Simulation summary

crystal & symmetry & case & method & calculated band gap [eV] \\
\hline
monoclinic FeIr$_2$Ni$_8$ intermetallic & No. 12 & (001) facet, 10.9 Å thick film & HISS & 0.0 \\
trigonal dilithium hexafluorozirconate(11$\bar{2}$0) surface & No. 162 & 7.5 Å thick film & HISS & 7.5 \\